According to r2SCAN with HSE06 band edges, Mg on Zn's site in Cs3ZnH5 [I4/mcm] (in equilibrium with the phases into which the crystal would decompose) has a formation energy at the VBM for charge state +2 of -1.48 eV and a formation energy at the VBM for charge state 0 of 0.03 eV.
At the r²SCAN level, perovskite CrPuO3 (100) (outermost layer 2 O, subsurface Pu) shows an E_surf of 1.5 J/m^2.